{"formula": "stillwellite-type lead borophosphate", "case": "+2.4% (10-10) biaxial strain", "xc": "B3PW91", "strong-absorption onset (α = 10 μm⁻¹) [eV]": 6.594, "reflectance R at λ = 589 nm [%]": 7.970, "RI at 589 nm": 1.787, "extinction coefficient at 589 nm": 0.000, "RI at 193 nm": 2.299, "extinction coefficient at 193 nm": 0.079}
{"formula": "tetragonal Be4 Hg1 Te5", "sg": "I-4m2, tetragonal", "xc": "PBEsol0", "strong-absorption onset (α = 10 μm⁻¹) [eV]": 3.195, "reflectance R at λ = 589 nm [%]": 22.31, "RI at 589 nm": 2.790, "extinction coefficient at 589 nm": 0.000, "RI at 193 nm": 3.381, "extinction coefficient at 193 nm": 2.723}
{"formula": "monoclinic Cd1 Mg4 S6 Zn1", "sg": "C2, monoclinic", "xc": "DD-PBE0", "strong-absorption onset (α = 10 μm⁻¹) [eV]": 4.423, "reflectance R at λ = 589 nm [%]": 18.28, "RI at 589 nm": 2.494, "extinction coefficient at 589 nm": 0.000, "RI at 193 nm": 3.186, "extinction coefficient at 193 nm": 1.624}
{"formula": "tetragonal dibismuth triselenide", "sg": "P-42_1c, tetragonal", "xc": "DFT (r2SCAN)", "strong-absorption onset (α = 10 μm⁻¹) [eV]": 1.739, "reflectance R at λ = 589 nm [%]": 47.32, "RI at 589 nm": 4.454, "RI at 193 nm": 0.899, "extinction coefficient at 193 nm": 1.528}
{"formula": "trigonal Pb3 Se1 Te3 Zn1", "sg": "P3m1, trigonal", "xc": "hybrid DFT (HSE06)", "strong-absorption onset (α = 10 μm⁻¹) [eV]": 2.116, "reflectance R at λ = 589 nm [%]": 31.65, "RI at 589 nm": 3.510, "extinction coefficient at 589 nm": 0.446, "RI at 193 nm": 1.153, "extinction coefficient at 193 nm": 2.073}
{"formula": "beta-MoSi2", "sg": "P6222", "case": "-1% uniaxial strain along [11-20]", "xc": "DFT (r2SCAN)", "strong-absorption onset (α = 10 μm⁻¹) [eV]": 1.352, "reflectance R at λ = 589 nm [%]": 55.22, "RI at 589 nm": 5.556, "extinction coefficient at 589 nm": 2.579, "RI at 193 nm": 2.537, "extinction coefficient at 193 nm": 3.654, "expt.": "unstrained MoSi2 (C11b, I4/mmm): refractive index 4.755 (single crystal, at 590.4 nm, along c, ellipsometry)"}
{"formula": "rhombohedral Ag3 As1 K3 Sb1", "sg": "R3m, rhombohedral", "xc": "DFT (LDA)", "strong-absorption onset (α = 10 μm⁻¹) [eV]": 1.636, "reflectance R at λ = 589 nm [%]": 44.73, "RI at 589 nm": 4.395, "extinction coefficient at 589 nm": 1.644, "RI at 193 nm": 1.107, "extinction coefficient at 193 nm": 1.293}
{"formula": "SnGeO2", "sg": "Pc", "case": "+1% biaxial strain in the (010) plane", "xc": "rev-vdW-DF2", "strong-absorption onset (α = 10 μm⁻¹) [eV]": 2.921, "reflectance R at λ = 589 nm [%]": 23.71, "RI at 589 nm": 2.896, "extinction coefficient at 589 nm": 0.062, "RI at 193 nm": 1.533, "extinction coefficient at 193 nm": 1.215}
{"formula": "tetragonal C1 Ge1 O4", "sg": "I-4, tetragonal", "xc": "hybrid DFT (HSE06)", "strong-absorption onset (α = 10 μm⁻¹) [eV]": 7.846, "reflectance R at λ = 589 nm [%]": 5.738, "RI at 589 nm": 1.630, "extinction coefficient at 589 nm": 0.000}
{"formula": "Ag2MnSeO6", "sg": "R3", "xc": "hybrid DFT (HSE06)", "strong-absorption onset (α = 10 μm⁻¹) [eV]": 3.102, "reflectance R at λ = 589 nm [%]": 19.14, "RI at 589 nm": 2.556, "extinction coefficient at 589 nm": 0.007, "RI at 193 nm": 1.786, "extinction coefficient at 193 nm": 1.086}
{"formula": "perovskite zinc metagermanate", "sg": "Pnma, orthorhombic", "xc": "DFT (PBEsol)", "strong-absorption onset (α = 10 μm⁻¹) [eV]": 3.654, "reflectance R at λ = 589 nm [%]": 15.81, "RI at 589 nm": 2.320, "extinction coefficient at 589 nm": 0.006, "RI at 193 nm": 2.382, "extinction coefficient at 193 nm": 0.741}
{"formula": "trigonal Bi2 Ge2 S5", "sg": "P-3m1, trigonal", "case": "ε_biax = +2.4% in the (0001) plane, all other strains zero", "xc": "rev-vdW-DF2", "strong-absorption onset (α = 10 μm⁻¹) [eV]": 1.461, "reflectance R at λ = 589 nm [%]": 53.18, "RI at 589 nm": 5.716, "extinction coefficient at 589 nm": 1.930, "RI at 193 nm": 0.773, "extinction coefficient at 193 nm": 1.399}